{"compound": "TiSiO4", "space_group": "Cmmm", "system": "with -2% equibiaxial strain parallel to (001) in the ordered crystal's frame", "method": "PBE", "theoretical widest gap near the Fermi level [eV]": 1.072, "theoretical gap between filled and empty levels [eV]": 1.072}
{"compound": "Si3GeCSn", "space_group": "Cm", "method": "PBE", "volume [Å³ per atom]": 19}
{"compound": "C2Si", "space_group": "P3m1", "method": "HSE03", "theoretical smallest direct gap [eV]": 3.949}
{"compound": "ordered Ga0.5Al0.5(100)", "space_group": "Aem2", "system": "thickness t = 4.6 Å", "method": "PBEsol", "work function [eV]": 4.4}
{"compound": "Al4PBi2Sb(11-20)", "space_group": "P3m1", "system": "thickness t = 8.7 Å", "method": "r2SCAN", "electron affinity [eV]": 3.7}
{"compound": "Mg2WMoO8", "space_group": "C2", "method": "r2SCAN", "remark": "doubtful", "hole mass (harmonic mean over directions) [m_e]": 1.473}
{"compound": "NiSi(100)", "space_group": "Pmmn", "system": "thickness t = 13.3 Å", "method": "MACE-MPA-0 (machine-learned potential)", "remark": "doubtful", "surface energy [J/m²]": 1.7}
{"compound": "TaSiC2", "space_group": "P3m1", "system": "neutral Si vacancy defect (site 2 of 4), 48-atom supercell", "method": "PBEsol", "mean outward shift of the defect site's first shell of neighbours [Å]": 0.452, "largest shift of a host atom [Å]": 0.471}